First-principles data

intermetallic Ta2W3Mo2 (R-3m, #166) was studied in EAM (force field), where its frequency of the lowest Γ-point optical mode (negative values denote imaginary frequencies) equals 120.6 1/cm.

lead hafnium zirconium oxide (Pb2HfZrO6) (P1, #1) was studied in HSE06 (remark: without LO-TO splitting), where its ω_max(Γ) equals 787 1/cm.

Within r2SCAN, Cu2LaLuO2Te2 (P4mm, #99) (on the lattice of LaLuCu2O2Se2) (remark: without LO-TO splitting) is found to have an ω_max(Γ) of 502 1/cm.

Within PBEsol, intermetallic Li2IrIn (F-43m, #216) is found to have a calculated bandgap energy of 0.00 eV.

Within r2SCAN, cobalt manganese boride (CoMn3B2) (Fmm2, #42) is found to have a V/N of 9.2 Å3/atom.

ordered Sr0.75Ca0.25Se2 (P2, #3) (+1.6% uniaxial strain along [001]) was studied in HSE06, where its calculated lowest direct bandgap equals 1.450 eV, its E_strain equals 0.671 meV per atom and its uniaxial stress σ (positive in tension) equals 0.462 GPa.

Within PBEsol, intermetallic Au4CuSn3 (Pmm2, #25) is found to have a calculated bandgap energy of 0.00 eV.

Within MN15-L, sodium strontium bromide (Na2SrBr4) (C2/m, #12) (remark: doubtful) is found to have a hole effective mass (harmonic mean over directions) of 2.691 m₀.